Computed values

crystal & symmetry & theory & formation energy per atom [eV/atom] \\
\hline
Ca$_2$TiO$_4$ & Pbam, orthorhombic & r2SCAN & -3.3 \\
Dy$_2$Co$_5$B$_4$ & Fmmm, orthorhombic & r2SCAN & -0.5 \\
TcNi2 & Immm & r2SCAN & 0.0 \\
NaEuIrH$_6$ & F$\bar{4}$3m, cubic & r2SCAN & -0.6 \\
BiSb$_3$Te$_6$ & R$\bar{3}$m, rhombohedral & HSE06+D3 & -0.2 \\
CaMgO2 & R-3m & r2SCAN & -3.0 \\
Sc$_2$GeS & I4$_1$/amd, tetragonal & r2SCAN & -1.5 \\
Rb$_2$NiF$_6$ & Fm$\bar{3}$m, cubic & r2SCAN & -2.5 \\
La$_2$Rh$_4$Ga$_3$ & Cmce, orthorhombic & r2SCAN & -0.9 \\
SrRhBi$_2$ & Cmcm, orthorhombic & r2SCAN+rVV10 & -0.6 \\
Hf$_2$ZrGe$_2$ & P4/mbm, tetragonal & r2SCAN & -0.8 \\
YMgNi$_4$ & F$\bar{4}$3m, cubic & r2SCAN & -0.3 \\